{"formula": "Zn6Hf6N", "sg": "Fd-3m", "xc": "r2SCAN+rVV10", "work of adhesion to Zn(0001) by r2SCAN+rVV10 [J/m²]": 3.15}
{"formula": "Al3CoV12", "sg": "Pmmm", "xc": "r2SCAN+rVV10", "work of adhesion to Zn(0001) by r2SCAN+rVV10 [J/m²]": 3.54}